Task: estimate the r²SCAN+rVV10 result for Rb5Zr4F21 (#4).
Answer: bulk modulus 33 GPa

Q: What does r²SCAN give for Be13C5N2 (#164)?
A: The bulk modulus is 197 GPa.

Q: What does r²SCAN+rVV10 give for Hg3Cd4Te6I2 (#8)?
A: The bulk modulus is 27 GPa.

Task: estimate the r²SCAN+rVV10 result for P12O25 (#31).
Answer: bulk modulus 47 GPa

Q: What does r²SCAN+U give for NiAl2GeO6 (#146)?
A: The bulk modulus is 240 GPa.

Task: estimate the r²SCAN+U result for NaLaCu2O4 (#139).
Answer: bulk modulus 137 GPa

Q: What does r²SCAN give for ZrNiGe half-Heusler?
A: The bulk modulus is 150 GPa.

Q: What does r²SCAN give for Mn2Fe3Ga (#164)?
A: The bulk modulus is 119 GPa.

Q: What does r²SCAN+U give for Li4Co3CrO8 (#166)?
A: The bulk modulus is 157 GPa.

Task: estimate the r²SCAN+rVV10 result for Ba3Mn2As2Te2 (#166).
Answer: bulk modulus 42 GPa

Q: What does r²SCAN give for RhPdSn (#62)?
A: The bulk modulus is 169 GPa.

Task: estimate the r²SCAN result for HgSeS3 (P31).
Answer: bulk modulus 16 GPa